DFT results

Q: What does rev-vdW-DF2 give for neutral interstitial Ba in hexagonal BaPdP in P-6m2, No. 187 (24 atoms/cell) (remark: doubtful)?
A: The density of states within about 0.4 eV of the Fermi energy is 0.314 states/eV per atom.

Q: What does r²SCAN+SOC give for tetragonal Rh4PdAl5 in P4/mmm, No. 123?
A: The density of states within about 0.4 eV of the Fermi energy is 0.286 states/eV per atom.